r²SCAN predicts that an O atom (bonded to 3 In; 2.65 Å from the defect) at an O vacancy with one H 2.3 Å away (charge -1; as H on metal; the missing O was bonded to 1 In and 2 Zn; the metals nearest to the vacant site are Zn at 1.5 Å, Zn at 1.6 Å, In at 1.8 Å, In at 3.0 Å and In at 3.7 Å) in amorphous In-Zn-O with In:Zn = 5:1 (remark: such values missed their lab check; a learned potential made the glass; it may ionize in a larger cell; metals trap two of the electrons, and in HSE06 such forms are almost never as stable as charge +1) has a quadrupole coupling C_Q of ¹⁷O of 3.12 MHz and a field-gradient asymmetry η of 0.75. r2SCAN ΔSCF gives a Zr atom (bonded to 7 O at 2.06 to 2.28 Å; bonded to the added O; 2.7 Å into the orthorhombic Hf0.5Zr0.5O2 from the electrode's outer plane that the polarization points towards) at interstitial O (1.9 Å into the orthorhombic Hf0.5Zr0.5O2 from the electrode's outer plane that the polarization points towards) in a stack of o-phase Hf0.5Zr0.5O2 with W(001) top and bottom electrodes and 6.0 added O per nm² (remark: atoms' shifts narrowly missed their lab check; one small model of the interface; the stack has a lower, rebuilt form; includes a wider rearrangement of the stack; a final state screened by an electron from the metal, up to 1 eV under the poorly screened one; the oxide's binding energies are probably too high) a difference of the Zr 3d binding energy from that of gaseous ZrF4 (the solid's counted from the Fermi level, and the gas's from the vacuum level) of -9.34 eV. HISS predicts that interstitial O near the interface of amorphous HfO2 on amorphous InGaZnO4 (0.8 Å into the amorphous InGaZnO4 from interface 2, bonded to 1 Hf + 1 In + 1 O at charge +1, bonded to 1 Ga + 2 Hf at charge -2) (remark: one site in one model; one charge is only metastable; the glass itself may hold the carrier; includes a wider rearrangement of the stack; the defect moves or rebonds away from this site; its depth differs with its charge; the same calculation in HSE06 missed its lab check) has a transition level above valence band of amorphous InGaZnO4 (0/-1) of 4.17 eV. r²SCAN gives a N–vacancy defect pair (N_O–V_O) in cubic Y2O3 in Ia-3 (charge +1, C1 symmetry, local vibrational mode: the only one, mainly a stretch of Y-N) a share of the mode's kinetic energy (on the defect's N) of 0.74, a share of the mode's kinetic energy (on a Y 2.17 Å from the defect's N) of 0.03 and an angle of the motion from a ⟨111⟩ direction (for the defect's N) of 27 degrees. r2SCAN-D4//rev-vdW-DF2 gives solid C3H9B3Cl9N3Si3 (SMILES Cl[Si](Cl)(Cl)CB1NB(C[Si](Cl)(Cl)Cl)NB(C[Si](Cl)(Cl)Cl)N1) (molecular crystal, SG R3c, 2 f.u./primitive cell) (remark: the same calculation in rev-vdW-DF2 missed its lab check on differences between like compounds) a static sublimation energy (no vibrations) of 138.3 kJ/mol, a sublimation enthalpy at 298 K of 134.0 kJ/mol and a D4 dispersion part of the static sublimation energy of 85.8 kJ/mol. r2SCAN+rVV10 predicts that the etch step (*Ge)2GeBr2 + HF(g) → (*Ge)GeBr2F + *GeH (HF breaking the Ge-Ge back bond; once the site has reacted with 1 Br2) on Ge(111), with one Br on each top Ge atom (1.25 nm² cell) (remark: an adsorbed atom starts beneath the surface; includes the strain of a crowded layer; other bonds change too; the saddle covers only a later part of the step) has a Ge-F distance at the transition state (a bond that the reaction forms) of 1.99 Å, a Ge-H distance at the transition state (a bond that the reaction forms) of 1.66 Å, a F-H distance at the transition state (a bond that the reaction breaks) of 1.38 Å, a Ge-Ge distance at the transition state (a bond that the reaction breaks) of 4.83 Å and a lower bound on the transition state's imaginary frequency of 759 cm-1. PBEsol ΔSCF on r2SCAN+rVV10 geometries predicts that a Cl atom (bonded to In; one of 3 alike) of intact adsorbed InCl3 on α-cristobalite SiO2(101) slab terminated by 2.4 Me3SiO and 2.4 OH groups per nm² of surface (0.61 nm⁻² coverage) (remark: not checked against measurements; one of several forms of this termination) has a core-level Cl 2p3/2 binding-energy shift (relative to Cl bonded to In in gaseous InCl3) of -1.97 eV. harmonic transition-state theory on r2SCAN+rVV10//rev-vdW-DF2 predicts that the surface reaction SiH3CH3(a) → CH3(a) + SiH3(a) on Si-terminated TaSi2(10-12) with Ta preadsorbed at 17.7 atoms nm⁻² (A = 1.53 nm²) (remark: the same calculation in rev-vdW-DF2 missed its lab check on clean surfaces' barriers; it may split as it lands; the layer has a lower arrangement that the search missed; the barrier may be too high, as the path starts above the reactants' lowest state) has a log10 of the forward rate constant in s⁻¹ (200 °C) of 4.2, a log10 of the forward rate constant in s⁻¹ (300 °C) of 5.7 and a log10 of the forward rate constant in s⁻¹ (400 °C) of 6.8. GGA-PBEsol predicts that Cl diffusion along the Mo Σ13(510)[001] symmetric tilt GB (bcc) (remark: the same calculation in r2SCAN missed its lab check; may depend on the cell's width) has an activation energy including any defect formation (along [1-50]) of 3.12 eV, an activation energy in the easiest direction minus the bulk's of -1.91 eV and an activation energy in the easiest direction minus the bulk's, plus the segregation energy of -4.15 eV. r2SCAN+rVV10 predicts that the etch step (*Ge)(*Si)(*SiH)Ge(OH) + H2O(g) + H2O(g) → (*Ge)(*Si)Ge(OH)2 + *SiH2 + H2O(g) (H2O breaking the Ge-Si dimer bond, with a second H2O as the proton's relay) on dimerized Si0.5Ge0.5(100)-(2×1) with all dimer atoms singly capped by hydrogen (Ge with O at 1.81 Å, Si at 2.40 and 2.48 Å and Ge at 2.45 Å in the initial state, 2.48 Å bond ruptured, 1.22 nm² per cell) (remark: one random arrangement of the alloy; the saddle covers only part of the step) has a Ge-O distance at the transition state (a bond that the reaction forms) of 1.93 Å, a O-H distance at the transition state (a bond that the reaction forms) of 1.27 Å, a Si-H distance at the transition state (a bond that the reaction forms) of 2.10 Å, a O-H distance at the transition state (a bond that the reaction breaks, shorter of two) of 1.05 Å, a O-H distance at the transition state (a bond that the reaction breaks, longer of two) of 1.14 Å and a Ge-Si distance at the transition state (a bond that the reaction breaks) of 4.12 Å. r2SCAN ΔSCF on r2SCAN+rVV10 geometries predicts that an O atom (bonded to H and C; donating an H bond to O) of intact adsorbed acetylacetone (enol) on bare In0.5Ga0.5As(110) (coverage 0.69 per nm²) (remark: its lab check passed, but had no case like this; the alloy is an ordered stand-in; less sure, as electrons probably drifted into a level that the hole pulls down) has a core-level O 1s binding energy (from the vacuum level of the adsorbate-free surface, calibrated to one measured line) of 538.53 eV. r2SCAN-D4/SMD//B3LYP-D4 gives aqueous Ga-N scission with the HF/H3O⁺ pair as the etchant (Ga(OH)F(H2O)-NHGa(OH)2(H2O) cluster for GaN) (3 additional explicit water molecules, 1 M preassociated etchant, incoming ligand binds to the metal first) (remark: this method missed its lab check; the metal has fewer neighbors than in many solids, so may react far more easily than its film; the metal may hold too few waters; ωB97M-V's barriers on metals are below measured ones; forms with a further bridge, which can be much lower, were left out) a Gibbs energy barrier at 25 °C (largest rise from the reactants or any minimum reached first) of 73.9 kJ/mol and a log10 of the Eyring rate per bond in s⁻¹ (25 °C, 1 mol/L of preassociated etchant) of -0.1. B3LYP-D4/C-PCM predicts that the first intermediate in the aqueous cleavage of the Ge-O bond of Ge(SiH3)3-OH (a cluster model of SiGe) by F⁻ (3 further explicit waters, etchant at 1 mol/L, associative path; at this point: adduct) has a Ge-O distance (bond to the leaving group) of 1.957 Å, a Ge-F distance (new bond) of 2.305 Å and an angle between the new bond and the bond to the leaving group of 177 degrees. r²SCAN gives TaC in Fm-3m ((001)[110] shear loading, all other σ_ij = 0) a shear modulus (at small strain) of 191 GPa. ωB97M-V with measured sublimation enthalpies and rev-vdW-DF2's formation energy of the solid gives the reaction 2 [AlH(CH3)2]2(g) + 1/4 [CuCl]4(g) → CuAl(s) + 2 Al(CH3)3(g) + Al(CH3)2Cl(g) + 2 H2(g) (remark: this method missed its lab check) a reaction enthalpy at 298 K of -0.38 eV. PBEsol on r2SCAN geometries predicts that Cd diffusing by the vacancy mechanism in Al2Cu in I4/mcm (on the Al sublattice, in a pair with one Al vacancy) (remark: the same calculation in r2SCAN missed its lab check; an upper bound) has an activation energy of diffusion at a fixed vacancy concentration of 0.50 eV. r²SCAN gives an Au atom occupying a Ga lattice site in β-Ga2O3 in C2/m (Ga site surrounded by 6 O atoms averaging 2.00 Å away, m_tot(q = -1) = 1 μB, m_tot(q = -2) = 0 μB) (remark: it has rearranged away from the named sites; from an extrapolated curve; such values missed their lab check) a relaxation energy (charge -2, from the geometry of charge -1) of 1.68 eV. r2SCAN on r2SCAN+rVV10 geometries gives the 180° domain wall on (010) in polar orthorhombic (Pca21) Zr0.929Ti0.071O2 (with the tetragonal pattern reversed and the polar layers in register, which is locally Pbca, one random arrangement of 168 sites) (remark: not checked against measurements) a wall energy of -1 mJ/m². r2SCAN + T-matrix and Boltzmann transport gives substitutional Se in diamond (C) (q = +1, 1 unpaired spin, defect density 1e20 cm⁻³, without phonon-carrier scattering) (remark: this method missed its lab check on dopants that give free carriers; leaves out scattering by the defect's spin or reorientation) a mean phonon-defect scattering rate from the mass change alone (4 THz) of 1.9 ns⁻¹, a mean phonon-defect scattering rate from the mass change alone (6 THz) of 18 ns⁻¹, a mean phonon-defect scattering rate from the mass change alone (8 THz) of 200 ns⁻¹, a mean phonon-defect scattering rate from the mass change alone (12 THz) of 200 ns⁻¹, a mean phonon-defect scattering rate from the mass change alone (16 THz) of 71 ns⁻¹ and a mean phonon-defect scattering rate from the mass change alone (24 THz) of 75 ns⁻¹. rev-vdW-DF2 gives Rh(C2H4)2Cp adsorbed on Rh(211) precovered with 11.2 H per nm² (A = 1.78 nm²) (remark: this method missed its lab check on clean surfaces) a formation energy (against Rh(C2H4)2Cp(g)) of -2.26 eV and a change in adsorption energy from the clean surface (positive if weaker) of 0.71 eV. TASK predicts that an O vacancy near the interface of SiO2 on Si(111) (2.4 Å into the amorphous SiO2 from interface 1, at a site bonded to 2 Si) (remark: one site in one model; shallow levels aren't counted) has a stable charge across the gap of Si of 0.00 e. HSE gives a Sb atom occupying a La lattice site in hexagonal La2O3 (total magnetic moment 0 μB for q = +2 and 1 μB for q = +1, metastable configuration at q = +1) (remark: one charge is never the lowest (negative U)) a transition level above valence band (+2/+1) of 3.37 eV and a transition level below conduction band (+2/+1) of 1.87 eV. rev-vdW-DF2 predicts that the reaction AlH(CH3)2* → Al(CH3)2* + H* on Al/Sc-terminated Al3Sc(111) precovered with 8.6 Cl per nm² (1.16 nm² cell) (remark: this method missed its lab check on clean surfaces' barriers; the saddle has no imaginary mode on a rigid slab; the layer rearranges into a higher form than its reference, and a lower one may exist) has an activation barrier from the adsorbed reactant of 0.05 eV. PBEsol on HSE06+D3(BJ) geometries gives Cl on S's site with added H (charge +2; 0.6 Å into the monolayer MoS2 from the interface; nearest its centre are Cl at 1.5 Å, H at 1.5 Å and O at 1.9 Å) in a stack of amorphous HfO2 film on a monolayer of MoS2 (remark: atoms' shifts narrowly missed their lab check; one small model of the interface) an initial-state Mo 3d binding-energy shift caused by the defect (one atom 3.2 Å from the defect's centre) of 0.66 eV, an initial-state Mo 3d binding-energy shift caused by the defect (one atom 3.9 Å from the defect's centre) of 0.65 eV, an initial-state S 2p binding-energy shift caused by the defect (one atom 3.9 Å from the defect's centre) of 0.40 eV, an initial-state Hf 4f binding-energy shift caused by the defect (one atom 4.0 Å from the defect's centre) of 0.50 eV, an initial-state O 1s binding-energy shift caused by the defect (one atom 4.0 Å from the defect's centre) of 0.23 eV and an initial-state O 1s binding-energy shift caused by the defect (one atom 4.1 Å from the defect's centre) of 0.23 eV. r2SCAN with HSE06 band edges predicts that a Se atom occupying an O lattice site in ordered Hf0.5Zr0.5O2 in Cmmm (4j position with 2 Hf + 1 Zr coordination, d_mean = 2.10 Å, in the growth limit that most favors the defect, μ_Se = -0.21 eV and μ_O = -3.46 eV taking the pure elements as zero) (remark: the host itself is unstable; the chemical potentials are unsure; not checked against measurements) has a formation energy with Fermi level at valence band top (charge +4) of -5.31 eV, a formation energy with Fermi level at valence band top (charge +3) of -2.31 eV, a formation energy with Fermi level at valence band top (charge +2) of -0.66 eV, a formation energy with Fermi level at valence band top (charge +1) of 1.10 eV, a formation energy with Fermi level at valence band top (charge 0) of 2.77 eV and a formation energy with Fermi level in mid gap of 2.77 eV. r2SCAN+rVV10 gives wurtzite GaN with 4.17% Be and 4.17% Hf on the cation sublattice (zero pressure, single Ga44Be2Hf2N48 SQS realization, lowest switching path found with all atoms free to move independently, 48 f.u.) (remark: not checked against measurements) a switching barrier of 114.6 meV per formula unit. optB88-vdW//rev-vdW-DF2 predicts that Co(iPr-dad)2 adsorbed on Co/Si-terminated CoSi(100) precovered with 14.1 Si per nm² (1.56 nm² cell, iPr-dad: 1,4-diisopropyl-1,4-diazabutadiene) (remark: the same calculation in rev-vdW-DF2 missed its lab check on clean surfaces; the surface itself rearranges) has an adsorption energy (negative if bound) of -2.04 eV and a change in adsorption energy from the clean surface (positive if weaker) of 0.25 eV. r2SCAN with HSE06 band edges gives a Si interstitial in rhombohedral perovskite AlLaO3 (best-case growth conditions for incorporation, μ_Si = 0 eV with the elemental standard state as zero) (remark: a lower state may be missing; an unsure finite-size correction; not checked against measurements) a formation energy with Fermi level at valence band top (charge +4) of -5.60 eV and a formation energy with Fermi level in mid gap of 5.04 eV. PBE0-D3(BJ)//ωB97X-D3(BJ) gives the gas-phase protolysis of the molybdenum complex Mo(N(CH3)2)4 by HI to give Mo(N(CH3)2)3I + HN(CH3)2 (remark: the same calculation in ωB97M-V missed its lab check on transition metals' reaction enthalpies) a reaction enthalpy at 298 K of -76.5 kJ/mol. HSE06 on r2SCAN geometries gives an O atom (bonded to 2 Ga and 1 Zn; 2.79 Å from the defect) at interstitial H (charge -1; as H on metal; nearest metals Ga at 1.5 Å, Zn at 2.2 Å, Ga at 2.7 Å, Ga at 3.2 Å and Zn at 3.7 Å) in amorphous Ga-Zn-O with Ga:Zn = 2:1 (remark: such values missed their lab check; a learned potential made the glass; usually not the lowest form at this charge) a quadrupole coupling C_Q of ¹⁷O of 5.26 MHz. GGA-PBEsol predicts that a free-standing 3 nm thick (111) film of Ni in Fm-3m (15 atomic layers, 300 K, current along [1-21]) (remark: not checked against measurements) has a ballistic conductance per width of 59.8 G₀/nm, a ballistic conductance per cross-sectional area of 1.54 ×10¹⁵ S/m², a ratio to the bulk's ballistic conductance per area of 0.815, a ratio to the bulk's conductivity (at the same constant relaxation time) of 0.811 and a share of the ballistic conductance in the majority spin channel of 31 %. transition-state theory on r2SCAN+rVV10 gives the reaction Zn-O + H2O → Zn-OH + H-O of one molecule with one Zn-O bond in non-crystalline ZnSnO3 (single site picked for low TS energy, d(Zn–O) = 2 Å, attacked Zn coordination 4 O, leaving O coordination 2 Zn + 1 Sn, angles to the bond at that O = 97°, 125°) (remark: not checked against measurements; a learned potential made the glass; other bonds change too; the search is unsure in glasses with a metal; includes the molecule's move from another atom, where it may react more easily; no tunnelling or back reaction) a log10 of the rate constant in s⁻¹ (once the molecule is beside the bond, 400 °C) of 9.4 and a log10 of the rate constant in s⁻¹ (once the molecule is beside the bond, 900 °C) of 10.8.